First-principles data

r²SCAN predicts that Cu at infinite dilution in hexagonal Ni1 Pt1 Sn2 Zn3 (space group P63/mmc, no. 194) (remark: it replaces Zn; with a chemical potential of -0.17 eV for the replaced atom) has a ΔH_sol (elemental solute reference) of -0.12 eV.
r²SCAN gives a dilute F(N) center in hexagonal Mo1 N1 (space group P63/mmc, no. 194) (remark: with a chemical potential of -1.09 eV for the replaced atom) a ΔH_sol (elemental solute reference) of -0.62 eV.
r2SCAN+rVV10 predicts that a dilute S solute in CaAuBi (space group F-43m) (remark: it replaces Au; with a chemical potential of -0.51 eV for the replaced atom) has a ΔH_sol (elemental solute reference) of -0.77 eV.
r²SCAN gives Zr at infinite dilution in D019 WCo3 (space group P63/mmc, no. 194) (remark: it replaces W; with a chemical potential of 0.0 eV for the replaced atom) a ΔH_sol (elemental solute reference) of -0.39 eV.